Simulation summary

With HSE06, we obtain for Sb2O2S [Cc, #9] a calculated band gap of 3.18 eV. Calculations on Sr2GeTcO6 [P63/mmc] with r2SCAN yield a magnetic moment per atom of 0.00 Bohr magnetons per atom. Calculations on CuNb3S6 [P6322, #182] with r²SCAN+rVV10 yield a volume per atom of 17.6 A^3/atom. With r2SCAN, we obtain for MnFe4Al8 [I-42m, #121] a max. atomic moment of 2.97 μ_B, a μ0M of 0.00 T, an abs((N_↑ − N_↓)/(N_↑ + N_↓)) at EF of 0.0 % and a FM stabilisation energy against the most favourable competing order of -45 meV per magnetic atom. With PBE, we obtain for Gd3Ni2 [C2/m, #12] a mass per unit volume of 8.43 g/cm3, a ΔE vs. competing phases of 3 meV/atom, a crystal binding energy relative to isolated atoms of 4.45 eV atom⁻¹ and an electronic density of states at the Fermi level N(EF) of 1.01 per eV per atom. With PBE, we obtain for FeVO4 [F-43m, #216] a formation energy from the elements of -1.92 eV atom⁻¹. Experiment gives FeVO4 (P-1) a formation enthalpy of -277.72 kcal/mol (298 K). Calculations on TlGa2ClF6 [Cm, #8] with DD-r²SCANH with spin-orbit coupling yield a calculated band gap of 6.47 eV. With r2SCAN, we obtain for InTaO3 [Pm-3m] a formation energy from the elements of -2.29 eV atom⁻¹.